We ran r2SCAN+D3 on a-GeSiAsSe (atomic ratio Ge:Si:As:Se = 6:13:24:57) (remark: a learned potential made the glass) and found that its formation energy is -0.192 eV/atom.
We ran r²SCAN on amorphous Si46C44H10 at 2.535 g/cm³ (remark: a learned potential made the glass) and found that its static dielectric constant is 10.8.
We ran r2SCAN+rVV10 on a-Hf–Ti–Si–O (19.3 at.% Hf, 12 at.% Ti, 2 at.% Si and 66.7 at.% O) (remark: a learned potential made the glass) and found that its density is 7.235 g/cm³, its Young's modulus is 137 GPa, its mean coordination of the cations is 6.09, its mean bond length is 2.039 Å and its formation energy is -3.53 eV/atom.
When amorphous Si52B28Ge10Mg10 oxide is calculated with r²SCAN (remark: a learned potential made the glass), the static dielectric constant is 4.22.
When a-Si–Sr–B–O (25.8 at.% Si, 7.3 at.% Sr, 3.3 at.% B and 63.7 at.% O) is calculated with r²SCAN (remark: a learned potential made the glass), the static dielectric constant is 5.51.
We ran r²SCAN on amorphous Si90Al10 oxynitride with 33% N (remark: a learned potential made the glass) and found that its static dielectric constant is 5.79.
We ran r2SCAN with HSE06's shift on a-Hf–Al–Si–Y–O (11.2 at.% Hf, 10.9 at.% Al, 7.6 at.% Si, 6.5 at.% Y and 63.8 at.% O) (remark: a learned potential made the glass) and found that its calculated Tauc gap is 5.89 eV and its refractive index at 633 nm is 1.822.
When a-In–W–O (29.1 at.% In, 6.8 at.% W and 64.1 at.% O) is calculated with r2SCAN with HSE06's shift (remark: a learned potential made the glass), the calculated Tauc gap is 3.20 eV and the refractive index at 633 nm is 2.104.
We ran r2SCAN+rVV10 on a-SiN₀.₄₄₉ (density 2.540 g/cm³) (remark: a learned potential made the glass) and found that its Young's modulus is 157 GPa, its mean coordination is 3.67, its mean bond length is 2.061 Å, its formation energy is -0.405 eV/atom and its pressure is -2.7 GPa.
When amorphous Al75Zr20Ti5 oxide is calculated with r2SCAN with HSE06's shift (remark: a learned potential made the glass), the calculated Tauc gap is 4.68 eV and the refractive index at 633 nm is 1.827.
When a-Sn–Zn–Al–Ga–O (13.8 at.% Sn, 10.6 at.% Zn, 9.8 at.% Al, 5.1 at.% Ga and 60.6 at.% O) is calculated with r2SCAN+rVV10 (remark: a learned potential made the glass), the density is 5.481 g/cm³, the Young's modulus is 122 GPa, the mean coordination of the cations is 5.05, the mean bond length is 1.976 Å and the formation energy is -2.09 eV/atom.
When a-Y–Hf–Sr–O (31.5 at.% Y, 5.5 at.% Hf, 2.4 at.% Sr and 60.6 at.% O) is calculated with r2SCAN+rVV10 (remark: a learned potential made the glass), the density is 5.631 g/cm³, the Young's modulus is 107 GPa, the mean coordination of the cations is 6.05, the mean bond length is 2.271 Å and the formation energy is -3.77 eV/atom.
When a-Hf–Al–Zr–O (17.9 at.% Hf, 10.2 at.% Al, 7 at.% Zr and 65 at.% O) is calculated with r2SCAN+rVV10 (remark: a learned potential made the glass), the density is 7.244 g/cm³, the Young's modulus is 147 GPa, the mean coordination of the cations is 5.92, the mean bond length is 2.046 Å and the formation energy is -3.58 eV/atom.
We ran r²SCAN on Ta₄Ir metallic glass (remark: a learned potential made the glass) and found that its density is 17.11 g/cm³, its mean coordination is 12.7, its mean bond length is 2.955 Å and its formation energy is -0.166 eV/atom.
We ran r2SCAN with HSE06's shift on amorphous Ge33Te47Se20 (remark: a learned potential made the glass; this method failed a lab check: Tauc gap, between like materials) and found that its calculated Tauc gap is 0.821 eV.
We ran r2SCAN with HSE06's shift on a-Al–Sr–O–N (29.2 at.% Al, 16.4 at.% Sr, 43 at.% O and 11.4 at.% N) (remark: a learned potential made the glass) and found that its calculated Tauc gap is 4.10 eV and its refractive index at 633 nm is 1.792.
We ran r2SCAN with HSE06's shift on a-Ga–Sn–In–W–O (30.5 at.% Ga, 3.8 at.% Sn, 1.9 at.% In, 1.9 at.% W and 61.9 at.% O) (remark: a learned potential made the glass) and found that its calculated Tauc gap is 3.59 eV and its refractive index at 633 nm is 1.952.
When a-GeAsSbSe (atomic ratio Ge:As:Sb:Se = 26:17:13:44) is calculated with r²SCAN (remark: a learned potential made the glass), the static dielectric constant is 17.3.
When a-SiC:H (45 at.% Si, 22 at.% C and 33 at.% H, density 2.307 g/cm³) is calculated with r2SCAN with HSE06's shift (remark: a learned potential made the glass; this method failed a lab check: refractive index), the refractive index at 633 nm is 3.168.
When a-Hf–Mg–O–N (26.1 at.% Hf, 12.9 at.% Mg, 53.1 at.% O and 7.9 at.% N) is calculated with r2SCAN+rVV10 (remark: a learned potential made the glass), the density is 8.106 g/cm³, the Young's modulus is 153 GPa, the mean coordination of the cations is 5.73, the mean bond length is 2.090 Å and the formation energy is -3.24 eV/atom.
We ran r²SCAN on amorphous Zn80In20 oxide (remark: a learned potential made the glass) and found that its static dielectric constant is 13.8.
We ran r²SCAN on amorphous Al50Y26Si24 oxide (remark: a learned potential made the glass) and found that its static dielectric constant is 10.2.
When a-SiN:H (30 at.% Si, 41 at.% N and 29 at.% H, density 2.183 g/cm³) is calculated with r2SCAN+rVV10 (remark: a learned potential made the glass), the Young's modulus is 103 GPa, the mean bond length is 1.749 Å, the formation energy is -0.766 eV/atom and the pressure is -1.4 GPa.
When a-La–Hf–O (34.4 at.% La, 4.7 at.% Hf and 60.9 at.% O) is calculated with r2SCAN with HSE06's shift (remark: a learned potential made the glass), the calculated Tauc gap is 4.95 eV and the refractive index at 633 nm is 2.088.
When a-Si:H (76 at.% Si and 24 at.% H, density 2.107 g/cm³) is calculated with r²SCAN (remark: a learned potential made the glass), the static dielectric constant is 14.2.
When amorphous As40Se31Te29 is calculated with r2SCAN with HSE06's shift (remark: a learned potential made the glass), the refractive index at 1550 nm is 3.663.
We ran r²SCAN on amorphous Al44Hf24Si21Y11 oxynitride with 16% N (remark: a learned potential made the glass) and found that its static dielectric constant is 11.3.
When a-Si–Na–P–B–O (19.1 at.% Si, 7.4 at.% Na, 5.9 at.% P, 4.4 at.% B and 63.2 at.% O) is calculated with r²SCAN (remark: a learned potential made the glass), the static dielectric constant is 4.78.
When amorphous Fe70B22Zr8 is calculated with r²SCAN (remark: a learned potential made the glass), the density is 7.187 g/cm³, the mean coordination is 12.0, the mean bond length is 2.521 Å and the formation energy is -0.00635 eV/atom.
We ran r2SCAN with HSE06's shift on a-GeAsSeS (atomic ratio Ge:As:Se:S = 36:21:25:18) (remark: a learned potential made the glass) and found that its refractive index at 1550 nm is 3.254.
We ran r2SCAN with HSE06's shift on a-Si–B–La–O (19.5 at.% Si, 12.6 at.% B, 4 at.% La and 63.9 at.% O) (remark: a learned potential made the glass) and found that its refractive index at 633 nm is 1.534.
When a-GeAsSe (atomic ratio Ge:As:Se = 8:12:80) is calculated with r²SCAN (remark: a learned potential made the glass), the static dielectric constant is 8.91.